First-principles data

Crystal & Symmetry & Case & Method & Remark & Result \\
\hline
ilmenite-type CuVO3 & R-3 & start: r²SCAN, carriers: electrons & G₀W₀@r²SCAN & - & electron mass by G0W0, in the heaviest direction 4.77 mₑ; assured density-of-states mass of the electrons by G0W0 8.64 mₑ; complexity factor of the electrons by G0W0 5.6; assured complexity factor of the electrons by G0W0 5.6 \\
trigonal Ba$_5$Ta$_4$O$_{15}$ & P-3m1, no. 164 & - & G₀W₀@r²SCAN & or more & electron mass by G0W0, in the heaviest direction 50 mₑ \\